ωB97M-V//ωB97X-D3(BJ) predicts that gaseous InH2(AsH3) (name: (arsine)dihydridoindium) has a In 5p share of the extra electron's orbital in the relaxed anion of 49 %, a In 5s share of the extra electron's orbital in the relaxed anion of 28 %, a H 1s share of the extra electron's orbital in the relaxed anion of 20 % and a root-mean-square radius of the extra electron's orbital in the relaxed anion of 2.1 Å.
HSE06 ΔSCF on r2SCAN+rVV10 geometries predicts that a C atom (in C8H25N4Sn; bonded to 3 H and N; one of 8 alike) of reacted Sn(NMe2)4 (turned into C8H25N4Sn (with H from the slab, on Ga and O)) on amorphous InGaZnO₄ surface at a coverage of 6.9 OH per nm² (areal coverage of 0.86 per square nanometer) (remark: its lab check passed, but had no case like this; one small patch, and a learned potential made the glass; the surface is metastable, as it has a lower form; other products may be lower) has a core-level C 1s binding energy (from the vacuum level of the adsorbate-free surface, calibrated to one measured line) of 290.84 eV.
r2SCAN+rVV10 predicts that a pseudomorphic Rh film on Pt(111) (3 ML film) (remark: the slab's magnetism may be an artefact) has a work function of 5.07 eV, a shortest distance from the first layer to substrate Pt of 2.73 Å, a Bader charge per atom of the first layer of 0.09 e, a magnitude of the top layer's Hirshfeld spin moment per atom of 0.28 μB and a top layer's d-band centre relative to the Fermi level of -1.74 eV.
scalar-relativistic CCSD(T) gives an isolated system of one neutral helium atom and one neutral thallium atom (lowest potential curve found, separated-atom asymptote set to zero) (remark: not checked against measurements) an interaction energy (0.35 Å apart) of 750.0 eV, an interaction energy (0.4 Å apart) of 531.6 eV, an interaction energy (0.45 Å apart) of 384.6 eV and an interaction energy (0.5 Å apart) of 283.9 eV.
RPBE//rev-vdW-DF2 gives a (011)-oriented NiSi surface [Pnma, No. 62] (outer planes as cut: Si2/Ni2/Ni2/Si2 at depths of 0.0/0.8/1.1/1.9 Å, axes: 5.2 × 3.4 × 5.6 Å) (remark: not checked against measurements) a work function of 4.59 eV. As measured, NiSi (Pnma) has a work function of 4.84 eV (approximate value).
ωB97M-V//ωB97X-D3(BJ) gives the gas-phase reaction InCl(PH₃)⁻ → In(PH₃) + Cl⁻ (remark: not checked against measurements) a dissociation energy at 0 K of 1.33 eV.
HSE06 hybrid DFT gives Ga on Hf's site in HfZrO4 [Pc] (net spin 1 μB at charge 0 and 0 μB at charge -1) (remark: the same atoms are lower as another defect) a mass-weighted displacement ΔQ between the charge states (0/-1) of 3.19 amu^½ Å and a largest displacement of an atom between the charge states (0/-1) of 0.21 Å.
RPBE on rescaled rev-vdW-DF2 geometries gives Mg in place of one Al atom 2.2 Å below the Al/Rh-terminated RhAl(110) surface (remark: the same calculation in rev-vdW-DF2 missed its lab check on pure metals) a substitution energy (Mg taken from solid Mg, Al returned to solid Al) of 0.98 eV and a segregation energy (from the like site 4.3 Å deep, negative if this site is favored) of 0.19 eV.
r2SCAN meta-GGA gives antipolar orthorhombic (Pbca) HfO2 with Mg on 3.12% of the cation sites and compensating vacancies on 1.56% of the O sites (clamped to the polar phase's (001) plane at -3% biaxial strain, in its own lowest orientation, one quasi-random Hf31MgO63 cell) (remark: not checked against measurements) a shortest edge of the pseudocubic cell of 4.877 Å, a middle edge of the pseudocubic cell of 5.082 Å and a longest edge of the pseudocubic cell of 5.271 Å.
B3LYP-D4/C-PCM predicts that the fourth transition state in the aqueous cleavage of the Si-O bond of Si(OH)F2-OSiH3 (a cluster model of SiO2) by water (helped by NH4⁺) (3 further explicit waters, etchant at 1 mol/L, associative path; at this point: Si-O breaks) has a Si-O distance (bond to the leaving group) of 2.143 Å and a magnitude of the imaginary frequency of 102 cm-1.
transition-state theory on r2SCAN+rVV10 predicts that the reaction [C5H9O2]* + Hf(NMe2)4 → NMe2* + [C5H9O2]Hf(NMe2)3 (Hf(NMe2)4 = tetrakis(dimethylamido)hafnium) at a full inhibitor layer of pivalic acid (bound by tBuCOOH + NH2* → C5H9O2* + NH3; 3.4 per nm²) on NH₂/NH-terminated amorphous Si₃N₄ (4.3 NH₂/nm², 4.3 NH/nm²) (1.16 nm² surface unit cell, gas-phase pressure of 10 Pa) (remark: not checked against measurements; from a constrained structure, not a true saddle; its edge-sharing tetrahedra may be unusually reactive; one patch of a glass that a learned potential made; other bonds change too; the slab has a lower form; with estimated vibrations) has a Arrhenius activation energy of the reaction from the adsorbed state (250 °C) of 5.64 eV, a log10 of the prefactor of the reaction from the adsorbed state in s⁻¹ (250 °C) of 8.6, a log10 of the rate constant of the reaction from the adsorbed state in s⁻¹ (250 °C) of -45.8 and a log10 of the reaction probability per collision (250 °C) of -59.7.
rev-vdW-DF2 gives CH2 adsorbed on Rh(111) precovered with 7.9 CH3 per nm² (1.01 nm² cell) (remark: the layer rearranges into a higher form than its reference, and a lower one may exist; the search may have missed a lower arrangement of the layer) a net Bader charge on the adsorbate of -0.27 e, a work function change on adsorption of 0.10 eV and a highest harmonic wavenumber of the adsorbate of 2906 cm-1.
r2SCAN+rVV10 gives the band of the Si-Cl stretch of Cl bonded to Si (mixed with the motion of the slab's own bonds; one mode per cell) at the reacting site after the step Si-H* + HfCl4 → Si-Cl* + HfHCl3 on dimerized Si(100) slab (2×1 reconstruction, one terminal H per dimer atom) (1.2 nm² supercell) (remark: the product may have lower forms) a harmonic wavenumber of 523 cm-1.
HSE06 on r2SCAN geometries predicts that an O atom (bonded to 3 Ga; 3.71 Å from the defect) at interstitial H (charge -1; as a hydroxyl; nearest metals Ga at 2.4 Å, Zn at 2.5 Å, Zn at 2.5 Å, In at 2.6 Å and Ga at 2.8 Å) in amorphous mixed oxide of indium, gallium and zinc in the atomic proportions 1:2:1 (remark: such values missed their lab check; a learned potential made the glass; metals trap two of the electrons, and in HSE06 such forms are almost never as stable as charge +1) has a quadrupole coupling C_Q of ¹⁷O of 5.39 MHz.
r2SCAN meta-GGA gives an O atom (bonded to 3 In and 1 Zn; 3.87 Å from the defect) at an O vacancy holding one H (charge +1; as H on metal; the missing O was bonded to 1 In and 2 Ga; nearest metals Ga at 1.8 Å, In at 2.3 Å, Ga at 2.7 Å, In at 3.6 Å and In at 3.6 Å) in amorphous In-Ga-Zn oxide (In:Ga:Zn = 4:1:1) (remark: not checked against measurements; a learned potential made the glass; without the cell's charged background, about 0.2 eV higher per unit of positive charge; with the core hole its sign may differ) an initial-state O 1s binding-energy shift (relative to its element's mean in the defect-free film) of 0.64 eV and an initial-state O 1s binding-energy shift (relative to the same atom without the defect) of -0.03 eV.
LAK on r2SCAN geometries predicts that an O atom (bonded to 1 Ga and 2 Zn; 2.40 Å from the defect) at interstitial H (charge -1; as H on metal; nearest metals Zn at 1.8 Å, In at 1.8 Å, Ga at 2.6 Å, Zn at 2.9 Å and Zn at 3.0 Å) in amorphous mixed oxide of indium, gallium and zinc in the atomic proportions 1:3:2 (remark: such values missed their lab check; a learned potential made the glass; usually not the lowest form at this charge) has a quadrupole coupling C_Q of ¹⁷O of 2.56 MHz.